clean TiN(100), reaction Mo(CO)6 → Mo(CO)5* + CO* at a full inhibitor layer of butylamine (bound by BuNH2 → C4H10N* + ½ H2; 5.6 per nm²), 1.78 nm² slab cell, gas phase at 10 Pa; transition-state theory on rev-vdW-DF2//r2SCAN+rVV10 (remark: not checked against measurements; from a constrained structure, not a true saddle; its electronic state is in doubt; with estimated vibrations); log10 of the forward rate constant from the adsorbed state (s⁻¹) at 250 °C: -30.5
dehydrated a-SiO₂ (1.4 free OH nm⁻², strained and exposed Si), bis(ethylcyclopentadienyl)ruthenium adsorbed on a full inhibitor layer of (dimethylamino)trimethylsilane (bound by SiMe3(NMe2) → SiC3H9* + C2H6N*; 0.7 per nm²), supercell area of 1.45 nm²; r2SCAN+rVV10 (remark: not checked against measurements; one patch of a glass that a learned potential made; the slab has a lower form); E_ads of the molecule (negative = bound): -1.05 eV
bare Cu(100) surface, reaction Hf(NMe2)4 → C8H23HfN4* + H* (by C-H scission; Hf(NMe2)4 = tetrakis(dimethylamido)hafnium) at a full inhibitor layer of butanethiol (bound by BuSH → C4H9S* + ½ H2; 5.9 per nm²), 1.01 nm² slab cell, gas phase at 10 Pa; transition-state theory on optB88-vdW//r2SCAN+rVV10 (remark: not checked against measurements; a surface atom is drawn up, over an unknown barrier; from a constrained structure, not a true saddle; the final products' energy is unknown; with estimated vibrations); log10 of the net rate per site in s⁻¹ at 150 °C, ignoring competing reactions: -41.8; log10 of the net rate per site in s⁻¹ at 250 °C, ignoring competing reactions: -34.9; log10 of the net rate per site in s⁻¹ at 350 °C, ignoring competing reactions: -30.1
amorphous HfO₂ with 6.7 OH per 100 Å² of surface, reaction O-[C5H13O2Si]* + Hf(NEtMe)4 → O-Hf(NEtMe)3* + [C5H13O2Si]NEtMe* (Hf(NEtMe)4 = tetrakis(ethylmethylamido)hafnium) at a full inhibitor layer of trimethoxy(propyl)silane (bound by Si(nPr)(OMe)3 + H* → SiC5H13O2* + CH4O; 2.5 per nm²), less one molecule per cell,, 1.19 nm² slab cell, gas phase at 10 Pa; transition-state theory on r2SCAN+rVV10 (remark: not checked against measurements; a by-product's leaving isn't counted; an unconfirmed saddle; crowded by its periodic images; one patch of a glass that a learned potential made; other bonds change too; the product can fall back, so it assumes a further step that takes 1 s; with estimated vibrations); log10 of the net rate per site in s⁻¹ at 150 °C, ignoring competing reactions: -18.8; log10 of the net rate per site in s⁻¹ at 250 °C, ignoring competing reactions: -18.7; log10 of the net rate per site in s⁻¹ at 350 °C, ignoring competing reactions: -18.7
amorphous Al₂O₃ with 7.2 OH per 100 Å² of surface, reaction O-H* + MoO2Cl2 → O-MoO2Cl* + HCl at a full inhibitor layer of octylphosphonic acid (bound by OctPO3H2 → OctPO3H2*; 4.5 per nm²), supercell area of 1.11 nm²; optB88-vdW//r2SCAN+rVV10 (remark: not checked against measurements; one patch of a glass that a learned potential made; the reference layer relaxed to a lower form; the slab has a lower form); E(separated products) − E(separated reactants): 2.20 eV
θ-TaN(0001), with a full layer of NH in the places of the next N, reaction N-H* + SiMe3(NMe2) → N-SiMe3* + HNMe2 (SiMe3(NMe2) = (dimethylamino)trimethylsilane), 0.89 nm² cell; rev-vdW-DF2//r2SCAN+rVV10 (remark: r2SCAN+rVV10 missed its lab check on barriers; a structure isn't fully relaxed; its electronic state is in doubt); ΔE‡ (from the adsorbed state): 2.84 eV; TS energy relative to separated reactants: 2.26 eV
hydroxylated hexagonal La2O3(0001), with 10.0 OH per nm², reaction [C4H9S]* + Ru(tmm)(CO)3 → [C4H9S]Ru(tmm)(CO)2* + CO (Ru(tmm)(CO)3 = tricarbonyl(trimethylenemethane)ruthenium) at a full inhibitor layer of butanethiol (bound by BuSH + OH* → C4H9S* + H2O; 5.8 per nm²), less one molecule per cell,, 1.20 nm² cell; rev-vdW-DF2//r2SCAN+rVV10 (remark: not checked against measurements; a higher saddle may lie on the way; a spectator ligand has slipped on or left its metal; an unconfirmed saddle; other bonds change too; the slab has a lower form; the surface has many forms, and lower ones may exist); TS energy relative to separated reactants: 2.92 eV; ΔE‡ (from the adsorbed state): 3.50 eV
amorphous WO3 with 4.1 OH per nm² (a model of tungsten's native oxide), carrying the product of O-H* + Ru(EtCp)(dmpd) → O-Ru(EtCp)* + Hdmpd, H2 adsorbed, 1.46 nm² slab cell, gas phase at 10 Pa; transition-state theory on rev-vdW-DF2//r2SCAN+rVV10 (remark: not checked against measurements; one patch of a glass that a learned potential made; the precursor's own reaction is doubtful); log10 θ_mol,eq (fractional, non-reactive) at 250 °C: -7.6
β-Si3N4(0001) with 6.0 OH and 6.0 NH per nm², carrying the product of O-H* + Ru(dmpd)2 → O-Ru(dmpd)* + Hdmpd, reaction Ru(dmpd)* + H2 → RuH(dmpd)* + H* (with that H on an atom that held the fragment), 1.50 nm² cell, gas at 10 Pa; transition-state theory on optB88-vdW//r2SCAN+rVV10 (remark: not checked against measurements; the precursor's own reaction is doubtful; the product can fall back, so it assumes a further step that takes 1 s; the slab has a lower form); log10 of the net rate per site in s⁻¹ at 150 °C, ignoring competing reactions: -14.3; log10 of the net rate per site in s⁻¹ at 250 °C, ignoring competing reactions: -13.6; log10 of the net rate per site in s⁻¹ at 350 °C, ignoring competing reactions: -13.2; log10 of the net rate per site in s⁻¹ at 450 °C, ignoring competing reactions: -12.8
Co(0001) with 1 ML of H in fcc hollow sites, MoF6 adsorbed, supercell area of 0.84 nm²; transition-state theory on rev-vdW-DF2//r2SCAN+rVV10 (remark: not checked against measurements; another reaction may be faster; crowded by its periodic images; the adsorbed molecule is an ion); molecular desorption activation energy from the local Arrhenius slope at 250 °C: 0.39 eV; decadic logarithm of the molecular desorption rate constant in s⁻¹ at 150 °C: 9.6; decadic logarithm of the molecular desorption rate constant in s⁻¹ at 250 °C: 10.5; decadic logarithm of the molecular desorption rate constant in s⁻¹ at 350 °C: 11.1; decadic logarithm of the molecular desorption rate constant in s⁻¹ at 450 °C: 11.5
bare W(110) surface, tetrakis(dimethylamido)hafnium adsorbed on a full inhibitor layer of pentanenitrile (bound by BuCN → C5H8N* + ½ H2; 2.7 per nm²), supercell area of 1.48 nm²; transition-state theory on r2SCAN+rVV10 (remark: not checked against measurements; with estimated vibrations); molecular desorption activation energy from the local Arrhenius slope at 250 °C: 0.81 eV; log10 of the frequency factor for molecular desorption in s⁻¹ at 250 °C: 19.1; decadic logarithm of the molecular desorption rate constant in s⁻¹ at 150 °C: 9.5; decadic logarithm of the molecular desorption rate constant in s⁻¹ at 250 °C: 11.3; decadic logarithm of the molecular desorption rate constant in s⁻¹ at 350 °C: 12.6
model native oxide of Mo: a-MoO₃, 4.1 OH nm⁻², (1-ethyl-1,4-cyclohexadiene)(ethylbenzene)ruthenium adsorbed, supercell area of 1.46 nm²; r2SCAN+rVV10 (remark: one patch of a glass that a learned potential made); nearest-neighbor distance from the molecule's Ru to surface O: 2.05 Å; relative lengthening of the molecule's most elongated Ru-C bond upon adsorption: 9 %; net QTAIM (Bader) charge of the adsorbed species: 1.71 e
2×1 reconstruction of Si(100) with one NH₂ and one H coadsorbed on each dimer and NH₂ at the same end of every dimer in a row, tetrakis(ethylmethylamido)hafnium adsorbed, supercell area of 1.18 nm²; r2SCAN+rVV10 (remark: crowded by its periodic images); nearest-neighbor distance from the molecule's Hf to surface N: 2.59 Å; nearest-neighbor distance from the molecule's N to surface H: 2.12 Å
bare Ru(0001) surface, inhibitor layer of (tert-butyl)(dimethylamino)dimethylsilane (bound by SiMe2(tBu)(NMe2) → SiC8H20N* + ½ H2), in-plane cell area 1.57 nm², areal density of 0.6 molecules/nm²; r2SCAN+rVV10; average C-Ru distance in the surface bonds: 2.31 Å; average N-Ru distance in the surface bonds: 2.32 Å; average Bader partial charge of the largest surface-bound fragment of a molecule: -0.27 e; μ_cell(inhibited) − μ_cell(uninhibited), positive for the positive end outward: 0.94 e Å
GaN(0001) with 0.75 ML OH + 0.25 ML H₂O on the surface Ga atoms, reaction O-H* + MoO2Cl2 → O-MoO2Cl* + HCl, 1.05 nm² slab cell, gas phase at 10 Pa; transition-state theory on rev-vdW-DF2//r2SCAN+rVV10 (remark: this method missed its lab check on sticking probabilities; a lower path may exist; other bonds change too; the polar slab has an unscreened field; the slab has a lower form); log k_b (base 10, backward reaction, s⁻¹) at 250 °C: 10.6; log10 of the reactive sticking coefficient at 250 °C: -5.2